{"compound": "isolated neutral Ca–Lu diatomic system", "system": "lowest unrestricted SCF solution located", "method": "scalar-relativistic r2SCAN", "net number of unpaired electrons at 1.3 Å": 3, "net number of unpaired electrons at 1.4 Å": 3, "net number of unpaired electrons at 1.5 Å": 3, "net number of unpaired electrons at 1.6 Å": 3, "net number of unpaired electrons at 1.8 Å": 3, "net number of unpaired electrons at 2 Å": 3}
{"compound": "near-interfacial V_O defect with one F atom added, a-Al2O3 on a-In3GaZn2O8", "system": "depth in a-Al2O3 = 1.3 Å, relative to interface 1", "method": "HISS", "remark": "one site in one model; shallow levels aren't counted", "stable charge state q for any EF in the a-In3GaZn2O8 gap [e]": 1}
{"compound": "amorphous-phase InGaZnO4", "system": "O atom (bonded to 1 In, 1 Ga and 2 Zn; 3.21 Å from the defect) at interstitial H (charge +1; as a hydroxyl; nearest metals Ga at 2.4 Å, Ga at 2.5 Å, Zn at 2.7 Å, Ga at 3.0 Å and Ga at 3.1 Å)", "method": "r2SCAN meta-GGA", "remark": "not checked against measurements; a learned potential made the glass; without the cell's charged background, about 0.2 eV higher per unit of positive charge; with the core hole its sign may differ", "O 1s XPS binding energy shift (initial-state approximation) referenced to the mean of all O sites in the defect-free film [eV]": -0.01, "O 1s binding energy shift in the initial-state approximation, relative to the same atom without the defect [eV]": -0.05}
{"compound": "MoSi2(112) surface reaction SiH3Cl* → SiH3* + Cl* (tetragonal structure, Si-terminated slab, 16.9 at./nm² of preadsorbed Si)", "system": "periodic surface cell of 1.24 square nanometres", "method": "harmonic transition-state theory on r2SCAN+rVV10//rev-vdW-DF2", "remark": "the same calculation in rev-vdW-DF2 missed its lab check on clean surfaces' barriers; the surface itself rearranges; the layer rearranges into a lower form than its reference; the layer has a lower arrangement that the search missed; counts from the reactant's rearranged layer", "log10 of the forward rate coefficient in s⁻¹ at 200 °C": 5.0, "log10 of the forward rate coefficient in s⁻¹ at 300 °C": 6.2, "log10 of the forward rate coefficient in s⁻¹ at 400 °C": 7.0, "lg(k_rev/s⁻¹) at 300 °C, site-normalised, unit coverages": -6.8}
{"compound": "atomic F adsorbed on Al-terminated RuAl(100) precovered with 9.3 Al per nm²", "system": "periodic surface cell of 1.07 square nanometres", "method": "rev-vdW-DF2", "minimum bond length from adsorbed-species fluorine to surface aluminum [Å]": 1.69}
{"compound": "Mn_6 adsorbed on a 2D h-BN monolayer", "system": "energetically best arrangement flat on the substrate", "method": "r2SCAN+rVV10", "shortest Mn-Mn distance in the cluster [Å]": 2.63, "shortest distance to a surface N atom [Å]": 3.08, "net atomic charge summed over the cluster, Bader method [e]": 0.19, "Hirshfeld net spin population N↑ − N↓ of the cluster [Bohr magnetons]": 0.0, "energy to detach the cluster from the support with its shape held frozen (positive if bound) [eV]": 0.89}
{"compound": "BF3/W(110)", "method": "detailed balance with unit sticking on rev-vdW-DF2", "remark": "this method missed its lab check on binding energies", "log10 k_des (s⁻¹) at 200 °C": 9.8, "log10 k_des (s⁻¹) at 300 °C": 10.9, "log10 k_des (s⁻¹) at 400 °C": 11.6}
{"compound": "gas-phase dissociation SiF2(NMe2)⁺ → SiF(NMe2) + F⁺", "method": "ωB97M-V//ωB97X-D3(BJ)", "remark": "not checked against measurements", "energy of dissociation at 0 K [eV]": 14.73}